First-principles data

Crystal & Case & Theory & Remark & Result \\
\hline
F-doped silicon oxide (SiOF) with 7 at.% F (amorphous Si36F8O68 model) & one HCl molecule, bottleneck in one glass cell, ring composition 11 Si + 11 O, center-to-nearest-atom distance 2.2 Å in the unperturbed host, shortest contact r(H···F) = 2.31 Å & r2SCAN on r2SCAN+rVV10 geometries & not checked against measurements; the glass is a bond-switching model & overall permeation barrier along the optimal minimum-energy path (MEP) through the glass, referenced to the isolated gas species 0.88 eV; activation energy for diffusion, from the most stable site to the top of the easiest path through the glass 1.04 eV \\
organosilicate glass (SiCOH) with CH2 as a quarter of its bridges (modelled as Si32C16O48H32) & one Xe atom, at one cell's bottleneck, in a ring of 12 Si, 3 C and 9 O atoms, centred 1.57 Å from the nearest atom of the undisturbed glass, closest contact Xe to H 2.62 Å & r2SCAN+rVV10 & not checked against measurements; the glass is a bond-switching model & overall permeation barrier along the optimal minimum-energy path (MEP) through the glass, referenced to the isolated gas species 0.85 eV; activation energy for diffusion, from the most stable site to the top of the easiest path through the glass 1.24 eV; ZPE-corrected minus uncorrected permeation barrier 0.01 eV \\